Computed values

compound, system, functional, remark, result
Zr at the coincidence interface of Mo(110) with Ti-terminated TiN(111), "substituting on the most compressed Mo site, one solute atom per 0.98 nm², matched at 14:13 surface cells, rotated by 0.8°, TiN strained by 0.2% and -2.7%", r2SCAN meta-GGA, "not checked against measurements; an idealized interface, with no sites tried inside the TiN", segregation energy relative to a substitutional site in bulk Mo (negative = favorable segregation) 0.15 eV
bcc Mo Σ13 (510)[001] symmetric tilt grain boundary containing Ar, "most stable interstitial site that displaces no host atom, one solute atom per 0.76 nm²", r2SCAN meta-GGA, this method missed its lab check, segregation energy relative to a substitutional site in bulk Mo (negative = favorable segregation) -1.82 eV
"In at the Mo/TaN coincidence phase boundary, (110) plane of Mo against the Ta-terminated (0001) plane of WC-type TaN", "substituting on the most open Mo site, one solute atom per 1.05 nm², matched at 15:14 surface cells, rotated by 0.4°, TaN strained by 1.4% and -0.7%", r2SCAN meta-GGA, "not checked against measurements; an idealized interface, with no sites tried inside the TaN", segregation energy relative to a substitutional site in bulk Mo (negative = favorable segregation) -0.18 eV
Nb-doped Mo(110)/bilayer graphene coincidence interface, "one solute atom per 1.12 nm², matched at 16:22 surface cells, rotated by 6.2°, graphene strained by -0.1% and -2.6%", rev-vdW-DF2, "not checked against measurements; an idealized interface, with no sites tried inside the graphene", "minimum segregation energy over all sites, relative to a substitutional site in bulk Mo (negative if bound) -0.51 eV"
Pt segregant at the coincidence interface between Mo(110) and β-Si3N4(0001), "substituting for Mo 1.0 Å from the interface plane, one solute atom per 1.05 nm², matched at 15:2 surface cells, rotated by 19.5°, Si3N4 strained by 3.6% and 1.5%", r2SCAN meta-GGA, "not checked against measurements; an idealized interface, with no sites tried inside the Si3N4", segregation energy relative to a substitutional site in bulk Mo (negative = favorable segregation) -0.56 eV
Zn at the coincidence-site interface formed by Mo(110) and 3C-SiC(111) with Si termination, "one solute atom per 0.84 nm², matched at 6:5 surface cells, rotated by 19.5°, SiC strained by 2.3% and 0.2%", RPBE, "not checked against measurements; an idealized interface, with no sites tried inside the SiC", "minimum segregation energy over all sites, relative to a substitutional site in bulk Mo (negative if bound) -0.06 eV"